Crystal  Symmetry  Method  Result
ZnBe2Te3  Cc  DFT (r2SCAN)  formation energy per atom -0.49 eV per atom
half-Heusler TiPdSn  -  DD-r2SCANH with spin-orbit coupling  minimum direct energy gap less the fundamental gap with the dielectric-dependent hybrid DD-r²SCANH 0.79 eV